First-principles data

compound	space group	case	functional	remark	top zone-centre optical mode [cm⁻¹]
LaNiAs	I4₁md	with the lattice vectors of LaPtAs	SevenNet-0 (machine-learned potential)	without LO-TO splitting	159
Pb₂SnCl₆	R-3m	with the lattice vectors of Pb₂SnBr₆	rVV10	doubtful: a control may not isolate what it is meant to, or may not be quite as described; without LO-TO splitting	186
LiZr₃	Cmcm	-	DFT-PBEsol	without LO-TO splitting	358
MgHfRuAu	F-43m	-	BEEF-vdW	without LO-TO splitting	265
CsRbMgSe2	I-4m2	-	DFT-PBEsol	without LO-TO splitting	201
Al2Te3	Cc	at 2 GPa	DFT-PBEsol	without LO-TO splitting	363
PdAu2InSb	P3m1	on the lattice of PdNi2InSb	DFT-PBEsol	without LO-TO splitting	260
BeZn3S4	Amm2	-	DFT-PBEsol	without LO-TO splitting	512
BaSr₂O₃	Immm	-	DFT-PBEsol	without LO-TO splitting	345
Li₂Ba₂SbBi	P-6m2	-	SG4	without LO-TO splitting	330
MoIr₂Al	P4/mmm	-	DFT-r2SCAN	without LO-TO splitting	376
BaWF₆	Fm-3m	+1% strain applied along the [001] axis	DFT-r2SCAN	without LO-TO splitting	628